DFT results

formula	symmetry	system	method	remark	result
Sn-O hydrolysis step in acidic wet etching of SnO2 (modeled by the Sn(OH)3-OSn(OH)3 cluster) with aqueous H3O⁺	-	hydrolysis in 1 M etchant with 3 extra explicit solvent waters	ωB97M-V/SMD//B3LYP-D4	this method missed its lab check; includes the metal's uptake of water; the metal may hold too few waters; forms with a further bridge, which can be much lower, were left out	free energy of the pre-reaction complex with respect to the isolated reactants at 25 °C -92.4 kJ mol⁻¹; ΔG_TS relative to the free reactants for Sn–O bond scission at 25 °C -43.6 kJ mol⁻¹
low-density a-InGaZnO4 (4.75 g/cm³) with interstitial H	-	S3 (168-atom structural model)	r2SCAN + transition-state theory	a learned potential made the glass; the activation energy is too high, to judge by measurements	log10 D (cm²/s) at 100 °C, E_F at the CBM, with trapping in charge state -1 -21.3; log10 D (cm²/s) at 200 °C, E_F at the CBM, with trapping in charge state -1 -17.1; log10 D (cm²/s) at 300 °C, E_F at the CBM, with trapping in charge state -1 -14.4
orthorhombic Cu3Al	Pmmn	freestanding nanowire (growth direction [100], diameter 0.47 nm), a shorter than b, 6 atoms per repeat, as Al2Cu4	PBEsol on rescaled r2SCAN geometries	this method missed its lab check on elements' work functions	WF 4.00 eV
gaseous Nb2(OiPr)8(OMe)2 in the saturated vapor over solid Nb2(OiPr)8(OMe)2	-	P-1 molecular crystal, 1 f.u. per primitive unit cell, hypothetical packing using the Ta analogue as template	rev-vdW-DF2	this method missed its lab check on differences between like compounds; melting and decomposition are ignored; this method overstates metal-organics' vapor pressures, on average over tenfold; a very soft mode may overstate the entropy and pressure; this functional's sublimation energies depend on the pseudopotentials	mole fraction x at the 1 Torr vapor-pressure temperature 0.0018